* Ba2SrPbTe3S [Pm]: DFT (PBEsol) formation energy per atom -1.47 eV per atom
* TiCr2SiC4 [P3m1]: WC (remark: doubtful: the average over energy may be far from the value at the Fermi level itself, and can even change the other way) density of states within about 0.2 eV of the Fermi energy 0.383 states/eV per atom
* GaSb3As4 [P-3m1]: r2SCAN meta-GGA atomic volume 23.5 Å³/atom
* Al4SiO8 [C2/m]: DFT (PBEsol) mean high-frequency relative permittivity 3.114, static refractive index n(0) averaged over directions 1.765; vs observed: Al4SiO8 (2:1 mullite, Pbam): refractive index = 1.66 (approximate average index)
* MnF2Cl2 [P2/c], at 4.5 GPa: PBEsol+SOC largest single-site spin moment (m_max) 2.628 μ_B, maximum absolute local orbital moment 0.016 μ_B
* RaPbSO6 [P312]: DFT-LDA (remark: without LO-TO splitting) top zone-centre optical mode 713 cm⁻¹
* SrSnF6 [R-3m]: DFT (PBEsol) formation energy per atom -3.05 eV per atom
* TiPdGe [P-62m], +2.4% biaxial strain in the (0001) plane: SevenNet-0 (machine-learned potential) min. optical phonon freq. at Γ (imag. as negative) 57.66 cm⁻¹
* Fe4ZnGa3Al4 [Imm2]: HSE06 hybrid DFT computed electronic band gap 0.00 eV
* Ba2GaSbO6 [Fm-3m]: r2SCAN meta-GGA Voigt–Reuss–Hill shear modulus 92.61 GPa, VRH Young's modulus 233.0 GPa, C11 240.0 GPa, C12 120.9 GPa, C44 124.5 GPa
* SnGeSiO6 [P312]: MACE-MPA-0+D3(BJ) (machine-learned potential) atomic volume 9.8 Å³/atom
* Ta3Ga [Pm-3n]: mBEEF formation energy per atom -0.13 eV per atom
* InGa2Te2Se [Cm], +3% biaxial strain in the (001) plane: HSE06+D3(BJ) computed E_g (direct) 1.662 eV
* VSi [P213]: HSE12s (remark: without LO-TO splitting) top zone-centre optical mode 484 cm⁻¹
* Hf4SnPN2 [P-6m2]: MACE-MPA-0 (machine-learned potential) formation energy per atom -1.23 eV per atom
* open-framework silicon (Si24), +0.8% uniaxial strain along [010]: r2SCAN meta-GGA E_strain 0.817 meV/atom, uniaxial normal stress (compression negative) 1.509 GPa
* ordered Mg0.5Hg0.5S [Cm]: N12 formation energy per atom -0.66 eV per atom
* BaSeBr [Immm], -1.5% uniaxial strain along [010]: B3PW91 computed E_g (direct) 3.197 eV
* RuCoGaGe [F-43m]: DFT (PBEsol) atomic volume 12.6 Å³/atom
* Rh5Pb3 [Cmmm]: r2SCAN meta-GGA min. optical phonon freq. at Γ (imag. as negative) 66.96 cm⁻¹
* TlSe-type In0.5Ga0.5Te, -1% biaxial strain in the (110) plane: DFT (PBEsol) E_strain 1.254 meV/atom, average in-plane stress (tensile positive) -0.720 GPa
* Sc2Te2Se [Cc], +4.5% shear strain between [010] and [001]: DSH computed E_g (direct) 1.532 eV
* ZrTa3Ge2 [I4mm]: DFT (PBEsol) bulk elastic modulus 179 GPa
* V4Cr2N3 [C2], on the lattice of Nb2V4N3: DFT (PBEsol) (remark: without LO-TO splitting) top zone-centre optical mode 579 cm⁻¹